Simulation summary

orthorhombic Rb2MgIBr3 [Immm, orthorhombic], P = 1.5 GPa by PET-MAD-S 1.6+D3(BJ) (machine-learned potential) => volume 34.3 Å³/atom
orthorhombic Ti3VCN [Amm2, orthorhombic] by vdW-DF2 (remark: doubtful: it includes the strain energy of another functional's geometry) => formation energy -0.85 eV/atom